Calculated properties

Q: What does optB88-vdW//rev-vdW-DF2 give for NH2 adsorbed on Ru(0001) precovered with 1.9 acac per nm² (1.59 nm² cell, acac: acetylacetonate) (remark: the same calculation in rev-vdW-DF2 missed its lab check on clean surfaces)?
A: The formation energy (against NH3(g) and H2(g)) is -0.75 eV.

Q: What does RPBE//rev-vdW-DF2 give for cyclo[CH(SiCl)CHCHCHCH] on Ni-terminated δ-Ni2Si(100) (axes b < a < c) (remark: the same calculation in rev-vdW-DF2 missed its lab check; some starts fell apart, so it may be short-lived)?
A: The formation energy (against HCl(g), SiH4(g), CH4(g) and H2(g)) is 4.78 eV.